the gas-phase abstraction Rh(Me-amd)(CO)2 + H → Rh(CH3NC(CH2)NCH3)(CO)2 + H2, Me-amd: N,N'-dimethylacetamidinate by transition-state theory with Eckart tunneling on PW6B95-D3(BJ)//ωB97X-D3(BJ) (remark: not checked against measurements) => log10 of the rate constant in cm³ molecule⁻¹ s⁻¹ (100 °C, high-pressure limit) -14.4, log10 of the rate constant in cm³ molecule⁻¹ s⁻¹ (200 °C, high-pressure limit) -13.8, log10 of the rate constant in cm³ molecule⁻¹ s⁻¹ (300 °C, high-pressure limit) -13.4, log10 of the rate constant in cm³ molecule⁻¹ s⁻¹ (400 °C, high-pressure limit) -13.0
hydroxylated (-111) surface of monoclinic HfO2 with 2.3 terminal and 2.3 bridging OH groups per nm², surface Hf atom (bonded to 6 O, and to I of the adsorbate; 1.9 Å below the adsorbate-free surface's top heavy atom; one of 2 alike) beside the adsorbed product of the step O-H* + HfI4 → O-HfI3* + HI, coverage 0.76 per nm² by HSE06 ΔSCF on r2SCAN+rVV10 geometries (remark: its lab check passed, but had no case like this; its calibration, in a metal, may not carry over; the product may have lower forms; less sure for a transition metal in a compound) => core-level Hf 4f7/2 binding energy (from the vacuum level of the adsorbate-free surface, calibrated to one measured line) 21.35 eV
RuO[MeC(NMe)2] on the Ru(10-11) surface, Me-amd: N,N'-dimethylacetamidinate by rev-vdW-DF2 (remark: this method missed its lab check) => formation energy (against Ru(s), CH4(g), NH3(g), H2O(g) and H2(g)) 2.40 eV
amorphous indium zinc oxide with an atomic In:Zn ratio of 1:3, O atom (neighbours Zn at 2.02 Å (which has 4 O), Zn at 2.04 Å (4 O), Zn at 2.05 Å (4 O), In at 2.20 Å (5 O); 2.07 Å from the defect) at an O vacancy (charge +2; the missing O was bonded to 1 In and 3 Zn; nearest metals Zn at 1.9 Å, In at 2.6 Å, Zn at 2.7 Å, Zn at 2.7 Å and Zn at 3.1 Å) by LAK with a full core hole on r2SCAN geometries (remark: such values missed their lab check; a learned potential made the glass) => shift of the onset of the O K-edge absorption (relative to the same atom without the defect) 0.44 eV, shift of the centroid of the O K-edge absorption (relative to the same atom without the defect) -0.38 eV